crystal, system, method, remark, thermochemical threshold at 0 K [eV]
"ionizing electron–Si3H8 collision in the gas phase that yields the Si2H5 cation, a neutral SiH3 fragment and 2 free electrons", -, CCSD(T)//ωB97X-D3(BJ), not checked against measurements, 10.82
the gas-phase dissociative electron attachment e⁻ + WFCl5 → WFCl4 + Cl⁻, -, ωB97M-V//ωB97X-D3(BJ), not checked against measurements; far from the other functionals, -1.60
Br atom elimination from AlF2Br upon gas-phase electron capture to leave the AlF2⁻ anion, -, PBE0-D3(BJ)//ωB97X-D3(BJ), not checked against measurements, 2.27
Cl⁺ fragment ion production via e⁻ + MoOCl(NH2) → MoO(NH2) + Cl⁺ + 2e⁻ in the gas phase, -, r2SCAN-D4//ωB97X-D3(BJ), not checked against measurements; a ground state's spin is unsure, 17.48
gas-phase dissociative ionization e⁻ + ZrCl4(NCMe) → ZrCl3(NCMe) + Cl⁺ + 2 e⁻, NCMe: acetonitrile, ωB97M-V//ωB97X-D3(BJ), not checked against measurements, 17.62
"dissociative electron ionisation of isolated CoCl2(PH3) (products: CoCl2, PH3⁺, 2 e⁻)", -, CCSD(T)//ωB97X-D3(BJ), not checked against measurements, 10.48
gas-phase dissociative electron attachment e⁻ + SnMeF2 → SnF2⁻ + CH3, -, B2GP-PLYP-D3(BJ)//ωB97X-D3(BJ), not checked against measurements, -0.37
the gas-phase dissociative ionization e⁻ + SiH2I → SiHI⁺ + H + 2 e⁻, -, ωB97M-V//ωB97X-D3(BJ), not checked against measurements, 11.19